Computed values

GaSb in P63/mmc was studied in PBEsol, where its density of states within about 0.2 eV of the Fermi level equals 0.565 states/eV per atom, its mean Fermi velocity equals 9.647 10⁵ m/s and its energy relative to the wurtzite structure equals 153.0 meV/atom.
Within PBE, RuPdIrSi6 in P3m1 is found to have a density of states within about 0.2 eV of the Fermi level of 0.348 states/eV per atom.
Zr3Ti2N5 in C2/m (under biaxial strain of -4.5% in the (100) plane) was studied in rev-vdW-DF2, where its density of states within about 0.2 eV of the Fermi level equals 0.366 states/eV per atom.
Mn2Fe2N in Cmmm (-0.75% uniaxial strain parallel to [001]) was studied in PBEsol, where its density of states within about 0.2 eV of the Fermi level equals 1.192 states/eV per atom, its spin polarisation near the Fermi level equals 1.90 %, its largest spin moment on one atom equals 1.806 μB, its energy relative to the unstrained cell equals 0.322 meV/atom and its uniaxial stress, positive in tension equals -1.416 GPa.
ZrTi in Pm-3m (under an applied pressure of 10 GPa) was studied in PBE, where its density of states within about 0.2 eV of the Fermi level equals 1.834 states/eV per atom and its mean Fermi velocity equals 3.475 10⁵ m/s.
Within PBEsol, Ti4CN3 in C2/m is found to have a density of states within about 0.2 eV of the Fermi level of 0.361 states/eV per atom.
Within RPBE, Ti3MoRuCo in P4mm (under biaxial strain of +1% in the (001) plane) is found to have a density of states within about 0.2 eV of the Fermi level of 0.771 states/eV per atom, a spin polarisation near the Fermi level of -2.36 % and a largest spin moment on one atom of 0.674 μB.
AgInBi in Imm2 was studied in PBEsol, where its density of states within about 0.2 eV of the Fermi level equals 0.417 states/eV per atom, its mean Fermi velocity equals 9.960 10⁵ m/s, its Drude plasma energy (mean over directions) equals 7.426 eV and its resistivity times mean free path, ρλ (mean over directions) equals 10.30 10⁻¹⁶ Ω m².